* F in place of O at the 180° domain wall on (11-20) in R3c LiNbO3, the Y wall, charge +1, defect at (0.625, 0.875, 0.25) of the non-polar parent's rhombohedral cell, one defect per 82 Å² of wall: r2SCAN+rVV10 (remark: not checked against measurements; uncorrected for its images' field, which can attract the wall) domain-wall binding energy of the defect (positive = bound) 0.218 eV, magnitude of ΔE between the domains on either side of the wall 0.019 eV
* F-covered Mo(110) (8.0 F atoms per nm² on the terrace), etch step *MoOF3 + *F → MoOF4(g) (the Mo is an adatom, and takes F from the terrace), 1.12 nm² slab cell: r2SCAN+rVV10 (remark: not checked against measurements; the reference surface isn't in its lowest form) overall reaction energy to the desorbed products 4.11 eV, ΔE_rxn (to adsorbed products) 0.37 eV, product desorption energy 3.74 eV
* amorphous indium-zinc oxide (2:1 In:Zn), O atom (bonded to 2 In and 2 Zn; 3.42 Å from the defect) at an O vacancy (charge +2; the missing O was bonded to 1 In and 3 Zn; nearest metals Zn at 2.0 Å, Zn at 2.0 Å, Zn at 2.3 Å, In at 2.7 Å and In at 3.3 Å): LAK on r2SCAN geometries (remark: such values missed their lab check; a learned potential made the glass; the sign means little, as η is near 1) ¹⁷O quadrupolar coupling constant C_Q 1.46 MHz
* NH3_ads → NH2_ads + H_ads on aluminum-terminated Al3Ti(110): RPBE//rev-vdW-DF2 (remark: not checked against measurements) ΔrE for separately adsorbed species -0.16 eV
* Si dangling bond with two Si and one O back bonds near the Si(001)/SiO2 interface, 1.2 Å into the Si from interface 1, total charge 0, reaction: Si• + H2S → Si-SH + H: r2SCAN+rVV10 (remark: one path at one site in one model; the bonds that change differ from those named; the released atom ends up bonded, not free; not checked against measurements) activation energy for the reverse reaction, Ea,r 1.03 eV
* Al3Ni2 in P-3m1, No. 164, nitrogen displaced off-center from the aluminum lattice site, Al (1a) site: RPBE (remark: not checked against measurements) relative formation energy of N (most stable site = 0) under extreme Ni-rich conditions, at which a native defect forms at no energy cost 2.51 eV, relative formation energy of N (most stable site = 0) under extreme Al-rich conditions, at which a native defect forms at no energy cost 3.93 eV, defect formation energy relative to the lowest-energy N site, with chemical potentials halfway between their extremes 3.19 eV
* Er-substituted polar orthorhombic HfO2 with Er on 6.25% of cation sites and 1.56% of the O sites vacant to compensate it, (111) film with εxx = εyy = 0% in the film plane, one quasirandom Hf30Er2O63 supercell, monodomain, index 1 for the long axis, index 3 for the polarization direction relative to fluorite: DFT (LDA) (remark: not checked against measurements) piezoelectric stress coefficient e33 -1.32 C m⁻², piezoelectric stress coefficient e31 -1.01 C m⁻², piezoelectric stress coefficient e32 -1.28 C m⁻², piezoelectric stress coefficient e15 -0.10 C m⁻², piezoelectric stress coefficient e24 0.70 C m⁻²
* Ru(0001) (clean surface), S atom (bonded to 2 H, and to 2 Ru of the surface) of intact adsorbed H2S, coverage 0.99 × 10¹⁴ cm⁻²: r2SCAN ΔSCF on r2SCAN+rVV10 geometries (remark: not checked against measurements; at best metastable, as a reacted form is lower) S 2p3/2 binding energy shift relative to S bonded to 2 H in gas-phase H2S, with the work function of the adsorbate-free surface added -0.92 eV, S 2p3/2 BE shift due to initial-state effects, relative to S with bonds to 2 H in H2S vapor, with the adsorbate-free surface's WF added 2.99 eV, final-state (FS) term of the S 2p3/2 CLS (ref. S bound to 2 H in H2S gas, adsorbate-free surface WF added) -3.91 eV
* the gas-phase dissociative ionization e⁻ + InF2I → InFI + F⁺ + 2 e⁻: r2SCAN-D4//ωB97X-D3(BJ) (remark: not checked against measurements) 0 K thermochemical limit for the reaction 21.87 eV
* HF-covered hydroxylated α-Al2O3(0001) (bridging OH 15.3 nm⁻², HF 0.7 nm⁻²), removal of one surface atom as H2O(g), 1.37 nm² slab cell: HSE06//r2SCAN+rVV10 (remark: not checked against measurements; a rebuilt layer, which a real surface needn't reach; an upper bound) ΔE_rem (minimum over sites found, any ligands supplied by the surface) 0.45 eV
* a-AlN, reaction Al-N + HF → Al-F + H-N of one molecule with one Al-N bond, lowest value found among bonds of this type: r2SCAN on r2SCAN+rVV10 geometries (remark: the same calculation in r2SCAN+rVV10 missed its lab check on reaction energies; a learned potential made the glass; the search is unsure in glasses with a metal; the attacked bond doesn't fully break) ΔE_rxn (vs. free molecule + empty glass, negative = favourable) -2.58 eV
* InH⁺ + OH dissociation channel of isolated InH(OH)⁺: ωB97M-V//ωB97X-D3(BJ) (remark: not checked against measurements) ΔE_diss(0 K) 3.35 eV
* amorphous InGaZnO4 of low density (5.24 g/cm³), Zn atom (bonded to 4 O at 1.89 to 2.17 Å), defect-free, quenched sample 3: LAK on r2SCAN geometries (remark: such values missed their lab check; a learned potential made the glass) ⁶⁷Zn NMR quadrupolar coupling parameter C_Q 29.9 MHz
* zinc blende GaN with Mg on 33.3% of the cation sites and Ta on 16.7% of the cation sites, stress-free, one quasi-random Ga24Mg16Ta8N48 cell: DFT-r2SCAN (remark: not checked against measurements) energy referenced to the wurtzite polymorph 62.2 meV per formula unit
* aqueous conversion of [Zr(C6H5O7)(OH)(H2O)4] (square antiprismatic, singlet, ligand bound by 1 alcohol O and 2 carboxyl O, protonated at carboxyl O) to [Zr(C6H6O7)(OH)2(H2O)] (octahedral, singlet, ligand bound by 1 alcohol OH and 2 carboxyl O, protonated at carboxyl O and coordinated alcohol O), balanced by liquid water; ligand, in any protonation state: citrate: ωB97M-V/SMD//B3LYP-D4 with no outer waters (remark: not checked against measurements) standard Gibbs energy change at 25 °C -1.8 kJ mol⁻¹
* otherwise H-passivated Si(001)-2×1 surface, reaction Ge2H6(g) → GeH3* + GeH3* (dissociative adsorption; GeH3 goes to the Si atom and GeH3 to the C atom) at the two atoms of one dimer (bare Si and bare C), in-plane supercell area 2.36 nm²: transition-state theory on rev-vdW-DF2//r2SCAN+rVV10 (remark: r2SCAN+rVV10 missed its lab check on barriers) log10[k(800 °C)/s⁻¹], starting from the adsorbed state 10.0, log10[k(1000 °C)/s⁻¹], starting from the adsorbed state 10.4